First-principles data

With B3LYP-D4/C-PCM, we obtain for the second reaction intermediate (IM2) in the aqueous-phase W–O scission of the WO$_3$ model cluster WO$_2$(OH)-OWO$_2$OH by H$_3$PO$_4$ (3 further explicit waters, etchant at 1 mol/L, a path on which the metal first binds the new group; at this point: with the bond whole and a new group other than water on the metal) a W-O distance (bond to the leaving group) of 2.179 Å.